{"formula": "intermetallic LiCa₅Ag₅Sn", "sg": "Imm2, No. 44", "xc": "MACE-MPA-0 (machine-learned potential)", "bulk elastic modulus [GPa]": 33}
{"formula": "intermetallic Nb₂Ir₂In", "sg": "P4/mbm, No. 127", "xc": "MACE-MPA-0 (machine-learned potential)", "bulk elastic modulus [GPa]": 167}
{"formula": "intermetallic LiVPt₂", "sg": "P4/mmm, No. 123", "xc": "DFT (PBEsol)", "remark": "doubtful", "bulk elastic modulus [GPa]": 129}
{"formula": "Pt5Cu", "sg": "Cmmm", "xc": "SevenNet-l3i5 (machine-learned potential)", "bulk elastic modulus [GPa]": 221}
{"formula": "CuAuSn6", "sg": "R-3", "xc": "DFT (PBEsol)", "bulk elastic modulus [GPa]": 66}
{"formula": "Cs2Ba2AsSb", "sg": "P4mm", "xc": "r2SCAN meta-GGA", "bulk elastic modulus [GPa]": 14}
{"formula": "Nb3Al4", "sg": "Immm", "xc": "SevenNet-0 (machine-learned potential)", "remark": "doubtful: it relaxed to a cell whose proportions differ from the given one's by over 8%", "bulk elastic modulus [GPa]": 125}
{"formula": "Y₂GdScS₆ (yttrium gadolinium scandium sulfide)", "sg": "C2/m, No. 12", "xc": "SevenNet-0 (machine-learned potential)", "bulk elastic modulus [GPa]": 66}
{"formula": "intermetallic Mn₄FePtPd₄", "sg": "P4mm, No. 99", "xc": "DFT (PBEsol)", "remark": "not the ground state", "bulk elastic modulus [GPa]": 169}
{"formula": "CoPt3Pd4", "sg": "C2/m", "xc": "SevenNet-l3i5 (machine-learned potential)", "bulk elastic modulus [GPa]": 197}
{"formula": "Li₄ZrS₄ (lithium zirconium sulfide)", "sg": "I4̄2m, No. 121", "xc": "SevenNet-0 (machine-learned potential)", "bulk elastic modulus [GPa]": 24}
{"formula": "Y2TiCoSi2", "sg": "P-4m2", "xc": "PET-OMat-S (machine-learned potential)", "bulk elastic modulus [GPa]": 98}
{"formula": "intermetallic MgPd₄Zn₂Ga", "sg": "Amm2, No. 38", "xc": "PET-OMat-S (machine-learned potential)", "bulk elastic modulus [GPa]": 127}
{"formula": "HgZnSeTe", "sg": "P-4m2", "xc": "PET-OMat-S (machine-learned potential)", "bulk elastic modulus [GPa]": 42}
{"formula": "intermetallic V₂Rh₂In", "sg": "I4/mmm, No. 139", "xc": "MACE-MPA-0 (machine-learned potential)", "bulk elastic modulus [GPa]": 153}
{"formula": "Ba2 Br1 Sb1", "sg": "R3̄m, No. 166", "case": "on the lattice of Ba2BiBr", "xc": "r2SCAN meta-GGA", "bulk elastic modulus [GPa]": 20}
{"formula": "Ni₄TiSi₃ (nickel titanium silicide)", "sg": "Cmm2, No. 35", "xc": "r2SCAN meta-GGA", "bulk elastic modulus [GPa]": 183}
{"formula": "intermetallic Hf₄MoIr₃", "sg": "I4/mmm, No. 139", "xc": "HSE06 hybrid DFT", "bulk elastic modulus [GPa]": 213}
{"formula": "Hf2BAs", "sg": "Cmcm", "xc": "PET-OMAD-S (machine-learned potential)", "bulk elastic modulus [GPa]": 132}
{"formula": "BaAuP (barium gold phosphide)", "sg": "P6̄m2, No. 187", "xc": "PET-OMat-S (machine-learned potential)", "bulk elastic modulus [GPa]": 62}
{"formula": "Ge1 Sc6 Se2 Te3", "sg": "C2/m, No. 12", "xc": "DFT (PBEsol)", "bulk elastic modulus [GPa]": 77}
{"formula": "intermetallic YZnIn", "sg": "P6̄m2, No. 187", "xc": "PET-MAD-S 1.6 (machine-learned potential)", "bulk elastic modulus [GPa]": 64}
{"formula": "intermetallic CrCoPt₆", "sg": "P4mm, No. 99", "xc": "PET-OMat-S (machine-learned potential)", "bulk elastic modulus [GPa]": 200}
{"formula": "Pt1 Re1 S3 Se1", "sg": "P3m1, No. 156", "case": "on the lattice of TaPtS3Se", "xc": "rVV10", "bulk elastic modulus [GPa]": 33}